Computed values

formula; symmetry; theory; remark; CBM effective mass [m_0]
Os4Sb4TeS3; P1; DFT (r2SCAN); doubtful; 0.75